1. diffusion of the interstitial H along the Σ3 (111)[1-10] symmetric tilt grain boundary in CsCl-type RuAl: GGA-PBEsol (remark: not checked against measurements) migration energy along [1-10] 0.31 eV, migration energy along [11-2] 0.31 eV, lowest activation energy for migration along the boundary minus that in the bulk 0.13 eV, migration barrier in the easiest direction minus the bulk's, plus the segregation energy 0.02 eV
2. diffusion of the Al self-interstitial along the Σ7 (321)[-111] symmetric tilt grain boundary in CsCl-type NiAl: r²SCAN (remark: not checked against measurements) migration energy along [-111] 1.01 eV
3. tetragonal Si2W (I4/mmm), Cu diffusion by exchange with a vacancy, W-site substitutional–vacancy pair, vacancy also on the W site: RPBE on r2SCAN geometries (remark: not checked against measurements; an upper bound; activation energies built on it missed their lab check) in-plane migration barrier, (001) plane 6.52 eV, upper bound on the migration barrier for three-dimensional diffusion 7.00 eV, energy of the highest solute–vacancy exchange transition state above the lowest-energy solute–vacancy pair 2.19 eV
4. hexagonal B2Hf (P6/mmm), interstitial Cu (Cu_i) diffusion: RPBE on r2SCAN geometries (remark: not checked against measurements) in-plane migration barrier, (001) plane 2.79 eV, activation energy for migration in three dimensions 2.91 eV, true interstitial energy above the ground-state configuration on a host lattice site 2.39 eV, migration barrier for purely interstitial diffusion, without occupying a host lattice site 0.40 eV
5. monoclinic ZrO2 (P21/c), Mn migration by the interstitial mechanism, path: the lowest for long-range travel along one line, charge +3: r²SCAN (remark: not checked against measurements) diffusion barrier 2.69 eV
6. cubic Al3Li (Pm-3m), point defect V_Li: RPBE (remark: the same calculation in r2SCAN missed its lab check on diffusion in compounds; a lower path may exist) diffusion barrier 1.14 eV, E_a of diffusion including the defect formation energy, stoichiometric compound at 300 °C 1.70 eV
7. extra Pd atom adsorbed on the terminating Pd layer of Fe2P-type Pd2Si(11-20), most stable termination, unreconstructed: GGA-PBEsol (remark: the same calculation in r2SCAN missed its lab check on pure metals' adatoms; this ideal face wouldn't be stable in equilibrium; the crystal distorts easily, so it may depend on the cell) migration energy along [001] 0.95 eV, migration energy in the [001] direction referenced to the lowest metastable state on the path 0.30 eV
8. Hf surface vacancy on CrB-structured HfAl(111) with mixed Al–Hf termination, most stable termination, unreconstructed: RPBE (remark: the same calculation in r2SCAN missed its lab check on pure metals' adatoms; its lowest form is Al vacancy plus Al on Hf's site) migration energy along [10-1] 1.63 eV, Q_∥ (E_f + E_m) for diffusion parallel to [10-1], stoichiometric crystal at 300 °C 2.38 eV, migration energy in the [10-1] direction referenced to the lowest metastable state on the path 1.48 eV
9. orthorhombic CMo2 (Pbcn), Ru diffusion by exchange with a vacancy, Mo-site substitution plus Mo vacancy, a < c < b cell convention: optB86b-vdW on r2SCAN geometries (remark: not checked against measurements; a lower path may be missing; activation energies built on it missed their lab check) migration energy along [001] 2.71 eV, upper limit of the migration energy within the (010) plane 2.85 eV, upper bound on the migration barrier for three-dimensional diffusion 2.85 eV, energy of the highest solute–vacancy exchange transition state above the lowest-energy solute–vacancy pair 2.71 eV
10. beta-Ga2O3 (C2/m), S migration by the vacancy mechanism, path: the lowest for long-range travel along one line, on O's site, paired with a vacancy of O, charge +2: r²SCAN (remark: not checked against measurements) diffusion barrier 1.99 eV, migration volume (positive if pressure raises the barrier) -5.8 Å3, rate of change of the diffusion barrier with equibiaxial tensile strain in the (001) plane 192 meV/%, strain derivative of the migration barrier for uniaxial stress along [100] (tensile strain positive) 179 meV/%
11. wurtzite GaN, interstitial Ti (Ti_i) diffusion, path: the lowest for long-range travel within one plane, charge +3: GGA-PBEsol (remark: not checked against measurements) diffusion barrier 1.82 eV, migration volume (positive if pressure raises the barrier) 4.6 Å3
12. Si surface vacancy on CsCl-structured OsSi(110) with mixed Os–Si termination, ideal, unreconstructed surface: RPBE (remark: the same calculation in r2SCAN missed its lab check on pure metals' adatoms; this ideal face wouldn't be stable in equilibrium) migration energy along [001] 0.43 eV, Q_∥ (E_f + E_m) for diffusion parallel to [001], stoichiometric crystal at 300 °C 2.78 eV, migration energy E_m for motion across [001] 1.44 eV, total activation energy of diffusion (E_form + E_mig), direction perpendicular to [001], stoichiometric crystal at 300 °C 3.80 eV
13. CuAl(100) surface Cu vacancy (C2/m, Al/Cu-terminated), ideal bulk cut, most stable termination, unit cell with β = 125°: r²SCAN (remark: this method missed its lab check on pure metals' adatoms; a lower path may exist; this ideal face wouldn't be stable in equilibrium) migration energy E_m for motion across [0-10] 1.86 eV
14. face-centered cubic Rh, diffusion of Rh-site Ni via Rh vacancies, path: the lowest for long-range travel: GGA-PBEsol diffusion barrier 1.71 eV
15. Ti3SiC2 (P63/mmc), Al migration by the vacancy mechanism, on Si's site, paired with a vacancy of Si: PBEsol on r2SCAN geometries (remark: not checked against measurements; activation energies built on it missed their lab check) in-plane migration barrier, (001) plane 1.06 eV, energy of the highest solute–vacancy exchange transition state above the lowest-energy solute–vacancy pair 1.06 eV
16. Zr adatom on the Si-terminated (010) surface of CrB-type ZrSi, most stable termination, unreconstructed: RPBE (remark: the same calculation in r2SCAN missed its lab check on pure metals' adatoms; uses lower magnetic states in which it wasn't relaxed) migration energy along [001] 0.22 eV, Q_∥ (E_f + E_m) for diffusion parallel to [001], stoichiometric crystal at 300 °C 2.84 eV, migration energy E_m for motion across [001] 0.09 eV, total activation energy of diffusion (E_form + E_mig), direction perpendicular to [001], stoichiometric crystal at 300 °C 2.71 eV
17. fcc Cu, diffusion of Cu-site vanadium via Cu vacancies, path: the lowest for long-range travel: GGA-PBEsol diffusion barrier 0.75 eV
18. hexagonal Al3Y (P63/mmc), point defect V_Y: RPBE (remark: the same calculation in r2SCAN missed its lab check on diffusion in compounds; a lower path may exist) migration barrier in the basal plane 3.27 eV, activation energy for diffusion in the basal plane (formation + migration), stoichiometric crystal at 300 °C 4.88 eV, diffusion barrier within the basal plane with the lowest metastable state along the pathway as the energy zero 2.13 eV, migration energy along the c axis 3.27 eV, activation energy for diffusion along c (formation + migration), stoichiometric crystal at 300 °C 4.88 eV, migration barrier along the c axis relative to the lowest metastable state on the path 2.13 eV
19. Ta4N3 (I4/mmm), W migration by the vacancy mechanism, an ordered alloy, on Ta's site, paired with a vacancy of Ta: PBEsol on r2SCAN geometries (remark: not checked against measurements; a lower path may be missing; activation energies built on it missed their lab check) in-plane migration barrier, (001) plane 4.08 eV, upper bound on the migration barrier for three-dimensional diffusion 5.33 eV, energy of the highest solute–vacancy exchange transition state above the lowest-energy solute–vacancy pair 3.70 eV
20. tetragonal AlN2Ti (I41/amd), Cu diffusion by exchange with a vacancy, ordered alloy, substitutional on the N site, paired with a N vacancy: RPBE on r2SCAN geometries (remark: not checked against measurements; activation energies built on it missed their lab check) activation energy for migration in three dimensions 3.21 eV, energy of the highest solute–vacancy exchange transition state above the lowest-energy solute–vacancy pair 1.58 eV
21. Ti surface vacancy on FeB-structured TiSi(010) with mixed Si–Ti termination, ideal, unreconstructed surface: r²SCAN (remark: this method missed its lab check on pure metals' adatoms; may include the magnetism of the slab's underside; uses lower magnetic states in which it wasn't relaxed; this ideal face wouldn't be stable in equilibrium) migration energy along [001] 1.69 eV, Q_∥ (E_f + E_m) for diffusion parallel to [001], stoichiometric crystal at 300 °C 2.17 eV, migration energy E_m for motion across [001] 1.62 eV, total activation energy of diffusion (E_form + E_mig), direction perpendicular to [001], stoichiometric crystal at 300 °C 2.11 eV
22. diffusion of the O vacancy in bulk rock-salt MgO, charge 0: DD-PBE0 (remark: not checked against measurements; not relaxed in its magnetic state) migration barrier E_m 4.95 eV
23. Al2Sc (Fd-3m), interstitial Al: r²SCAN (remark: this method missed its lab check on diffusion in compounds; a lower path may exist) diffusion barrier 0.22 eV, E_a of diffusion including the defect formation energy, stoichiometric compound at 300 °C 4.17 eV, E_m relative to the lowest metastable minimum on the path 0.07 eV
24. CoSi2 (Fm-3m), Li migration by the interstitial mechanism: RPBE on r2SCAN geometries (remark: not checked against measurements) activation energy for migration in three dimensions 2.41 eV, E_sol of Li at the highest saddle point (μ_Li = E_bulk) 2.28 eV
25. diamond cubic Si, interstitial Cu (Cu_i) diffusion, path: the lowest for long-range travel, charge +1: GGA-PBEsol diffusion barrier 0.13 eV
26. diffusion of the pair of substitutional O and a vacancy on N sites along the Σ3 (111)[1-10] symmetric tilt grain boundary in rock-salt TiN: RPBE (remark: not checked against measurements) migration energy along [1-10] 2.77 eV, migration energy along [11-2] 2.77 eV, lowest activation energy for migration along the boundary minus that in the bulk -0.24 eV, migration barrier in the easiest direction minus the bulk's, plus the segregation energy -0.40 eV
27. W vacancy on Si-terminated W5Si3-type W5Si3(110), lowest-energy displacement pattern found for the top atoms in the termination's own unit cell: RPBE (remark: the same calculation in r2SCAN missed its lab check on pure metals' adatoms) migration energy along [001] 2.04 eV, Q_∥ (E_f + E_m) for diffusion parallel to [001], stoichiometric crystal at 300 °C 3.53 eV
28. Au adatom on Al/Au-terminated fluorite AuAl2(110), ideal, unreconstructed surface: RPBE (remark: the same calculation in r2SCAN missed its lab check on pure metals' adatoms; may depend on the cell's size; this ideal face wouldn't be stable in equilibrium) migration energy along [-110] 0.37 eV, migration energy E_m for motion across [-110] 0.95 eV
29. α-quartz O2Si, interstitial Li (Li_i) diffusion, path: the lowest for long-range travel along one line, charge +1: HSE (remark: not checked against measurements) diffusion barrier 0.15 eV, migration volume (positive if pressure raises the barrier) -1.2 Å3, rate of change of the diffusion barrier with equibiaxial tensile strain in the (001) plane -2 meV/%, minimum strain derivative of the migration barrier over orientations, uniaxial stress along [100] (tensile strain positive) -6 meV/%, upper limit over orientations of the slope of hopping barrier versus tensile strain, uniaxial loading along [100] 10 meV/%
30. hexagonal Ti (P63/mmc), Al diffusion by exchange with a vacancy, Ti-site substitutional–vacancy pair, vacancy also on the Ti site: PBEsol on r2SCAN geometries (remark: not checked against measurements) in-plane migration barrier, (001) plane 0.86 eV, upper bound on the migration barrier for three-dimensional diffusion 1.00 eV, energy of the highest solute–vacancy exchange transition state above the lowest-energy solute–vacancy pair 0.86 eV, solute–vacancy binding enthalpy at 0 K (positive when the pair is bound) 0.03 eV
31. hexagonal N6Ta5 (P63/mcm), interstitial Cu (Cu_i) diffusion: RPBE on r2SCAN geometries (remark: not checked against measurements) in-plane migration barrier, (001) plane 3.08 eV, upper bound on the migration barrier for three-dimensional diffusion 8.26 eV, E_sol of Cu at the highest saddle point (μ_Cu = E_bulk) 6.04 eV
32. hexagonal Si2V (P6222), point defect Si_i: GGA-PBEsol (remark: the same calculation in r2SCAN missed its lab check on diffusion in compounds) migration barrier in the basal plane 0.79 eV, activation energy for diffusion in the basal plane (formation + migration), stoichiometric crystal at 300 °C 5.43 eV, migration energy along the c axis 0.79 eV, activation energy for diffusion along c (formation + migration), stoichiometric crystal at 300 °C 5.43 eV